Calculated properties

Compound & Symmetry & Method & Result \\
\hline
Ba2PdGe & #38 & HSE06 hybrid DFT & theoretical band gap 0.0 eV \\
La4Ti3O12 & P-1 & r2SCAN meta-GGA & electron effective mass 1.10 m_e \\